Formula  Symmetry  Case  Theory  Remark  Result
O-terminated TiN(111) (1 ML of O on the sites of the next N layer, with H on one third of the O atoms)  -  surface Ti atom (bonded to 2 O and 3 N, and to O of the adsorbate; 1.1 Å below the adsorbate-free surface's top heavy atom; one of 2 alike) beside adsorbed atomic O, areal coverage of 1.08 per square nanometer  r²SCAN ΔSCF on r²SCAN+rVV10 geometries  its lab check passed, but had no case like this; an idealized termination; its calibration, in a metal, may not carry over; a bond of the surface opens  BE(Ti 2p3/2) relative to the Fermi edge with single-line experimental calibration 455.15 eV
gas-phase reaction InCl2(NiPr2) → InCl2(NHiPr) + propene  -  -  ωB97M-V//PBE0-D3(BJ)  not checked against measurements  molar enthalpy of reaction, Δ_rH_m, at 298 K 71.2 kJ mol⁻¹; reaction Gibbs energy, Δ_rG, at T = 298 K and p = 1 bar 15 kJ mol⁻¹; reaction Gibbs energy, Δ_rG, at T = 500 K and p = 1 bar -25 kJ mol⁻¹; reaction Gibbs energy, Δ_rG, at T = 700 K and p = 1 bar -64 kJ mol⁻¹
polar orthorhombic hafnium oxide  No. 29  B_{i} migration, path: the lowest for long-range travel along one line, charge +3  HSE  a rival form or path lies close; not checked against measurements  activation volume for migration (positive when the barrier increases with pressure) -0.9 Å3; rate of change of the diffusion barrier with equibiaxial tensile strain in the (001) plane -5 meV/%; strain coefficient of the migration energy under uniaxial tension along [100] 3 meV/%
Ge-Ge bond cleavage in GeH2(OH)-GeH3 (a cluster model of germanium) by OH⁻ in aqueous solution  -  3 additional explicit water molecules, 1 M etchant, associative mechanism  ωB97M-V/C-PCM//B3LYP-D4  this method missed its lab check  Gibbs free energy of association of the separated reactants into the reactant complex at 25 °C 8.5 kJ mol⁻¹; first transition-state free energy with respect to infinitely separated reactants (germanium–oxygen bond formation and hydrogen transfer, 25 °C) 34.4 kJ mol⁻¹; ΔG(INT1, adduct) at 25 °C relative to separated reactants 24.4 kJ mol⁻¹; Gibbs free energy ΔG at 25 °C of the second transition state, in which the Ge–Ge bond breaks, referenced to infinitely separated reactants 55.7 kJ mol⁻¹; ΔG(IM2) relative to isolated reactants (bond cleaved, new group on central atom, T = 25 °C) 41.9 kJ mol⁻¹; Gibbs free energy change at 25 °C from the isolated reactants to the third transition state (transfer of hydrogen) 63.5 kJ mol⁻¹
the reaction Si3H8* → SiH3SiHSiH3* + H* on Si-terminated IrSi(011) (axes b < a < c)  -  -  r²SCAN+rVV10//rev-vdW-DF2  not checked against measurements; an adsorbate has partly split  Δ_rE for separately adsorbed species -2.49 eV
atomic F adsorbed on Si-terminated hexagonal MoSi2(10-11)  -  -  r²SCAN+rVV10//rev-vdW-DF2  the same calculation in rev-vdW-DF2 missed its lab check on binding energies  harmonic free energy of adsorption at 10 Pa and 200 °C -4.00 eV; harmonic free energy of adsorption at 10 Pa and 300 °C -3.79 eV; harmonic free energy of adsorption at 10 Pa and 400 °C -3.58 eV
beta-gallium oxide  No. 12  nitrogen replacing oxygen neighboring carbon replacing oxygen, charge +3, on the O site with 3 Ga at 1.84 to 1.94 Å, atom: C with 1 N at 1.29 Å, 1 O at 1.38 Å and 1 Ga at 2.05 Å, part of the defect  r²SCAN ΔSCF  such values missed their lab check; less sure, as charge may have moved towards the hole  C 1s core-level binding energy shift relative to interstitial C in charge state +4 -4.09 eV; final-state component of the C 1s CLS (vs. C_i with q = +4) -0.67 eV
Si(111):H (one H per top Si atom) after 0.9 nm⁻² of the H is displaced by Br  -  1.15 nm² slab cell  r²SCAN+rVV10  -  no. of broken back bonds (whole cell) 0.0